BaZnS₂ (Pnma)
functional: r2SCAN+rVV10
ratio of bulk modulus to shear modulus: 2.28
speed of sound (longitudinal): 4.21 km/s
shear sound velocity: 2.21 km/s
mean acoustic wave velocity: 2.47 km/s
T_Debye: 250 K
minimum phonon thermal conductivity: 0.55 W/m·K

GdCu3Mn4O12 (Im-3)
functional: r2SCAN+U
remark: metallic, and in good metals electrons carry most of the heat
ratio of bulk modulus to shear modulus: 2.03
speed of sound (longitudinal): 7.42 km/s
shear sound velocity: 4.05 km/s
mean acoustic wave velocity: 4.52 km/s
T_Debye: 633 K
minimum phonon thermal conductivity: 1.9 W/m·K

SrScPuO₆ (P3̄1c)
functional: DFT-r2SCAN
ratio of bulk modulus to shear modulus: 2.31
speed of sound (longitudinal): 4.89 km/s
shear sound velocity: 2.56 km/s
mean acoustic wave velocity: 2.87 km/s
T_Debye: 345 K
minimum phonon thermal conductivity: 0.91 W/m·K

Nb₃Ru₃Pd₂ (Pmmm)
functional: DFT-r2SCAN
remark: metallic, and in good metals electrons carry most of the heat
ratio of bulk modulus to shear modulus: 2.33
speed of sound (longitudinal): 5.91 km/s
shear sound velocity: 3.09 km/s
mean acoustic wave velocity: 3.45 km/s
T_Debye: 414 K
minimum phonon thermal conductivity: 1.1 W/m·K